{"formula": "MoW2S3Se3", "case": "sheet, +2.4% in-plane uniaxial strain perpendicular to the shortest lattice vector", "xc": "PBEsol", "in-plane transverse strain [%]": -0.427}
{"formula": "GeSe", "case": "sheet, -2% uniaxial strain in its plane, at right angles to a shortest lattice vector", "xc": "PBEsol", "in-plane transverse strain [%]": 0.848}
{"formula": "SnGeSeTe", "case": "sheet, -1.6% uniaxial strain in its plane, at right angles to a shortest lattice vector", "xc": "LDA", "in-plane transverse strain [%]": 0.852}
{"formula": "TiPBr", "case": "sheet, +1.5% uniaxial strain in its plane, at right angles to a shortest lattice vector", "xc": "PBEsol", "in-plane transverse strain [%]": -0.201}
{"formula": "Ta2PdS5Se", "case": "sheet, +1% uniaxial strain along the shortest lattice vector", "xc": "PBEsol", "in-plane transverse strain [%]": -0.144}
{"formula": "ordered W0.5Mo0.5S2", "case": "sheet, -2% in-plane uniaxial strain perpendicular to the shortest lattice vector", "xc": "r²SCAN", "in-plane transverse strain [%]": 0.511}
{"formula": "TiSSe", "case": "sheet, +2.4% in-plane uniaxial strain perpendicular to the shortest lattice vector", "xc": "r²SCAN", "in-plane transverse strain [%]": -0.450}
{"formula": "YCI", "case": "sheet, +0.75% uniaxial strain along the shortest lattice vector", "xc": "PBEsol", "in-plane transverse strain [%]": -0.113}
{"formula": "P", "case": "sheet, +1.6% uniaxial strain along the shortest lattice vector", "xc": "PBEsol", "in-plane transverse strain [%]": -1.680}
{"formula": "ordered GaTe0.5Se0.25S0.25", "case": "sheet, -1% uniaxial strain along the shortest lattice vector", "xc": "PBEsol", "in-plane transverse strain [%]": 0.222}
{"formula": "As2Se3", "case": "sheet, +2.4% uniaxial strain along the shortest lattice vector", "xc": "LDA", "in-plane transverse strain [%]": -1.115}
{"formula": "In6Se5S", "case": "sheet, -2% uniaxial strain along a shortest lattice vector", "xc": "r²SCAN", "in-plane transverse strain [%]": 0.568}
{"formula": "ordered W0.5Mo0.5Te2", "case": "sheet, +0.75% in-plane uniaxial strain perpendicular to the shortest lattice vector", "xc": "PBEsol", "in-plane transverse strain [%]": -0.137}